DFT results

formula & symmetry & case & theory & result \\
\hline
MnP-type iron arsenide & - & shear strain of +3.6% between the [001] and [100] directions & PBE & magnetic moment per atom 0.00 μB per atom \\
VSrEuO4 & I4mm & -1% axial strain in the [100] direction & PBEsol & maximum site-projected spin moment 6.417 Bohr magnetons; total energy per atom referenced to zero strain 1.080 meV per atom; applied uniaxial stress (σ > 0 for tension) -2.566 GPa \\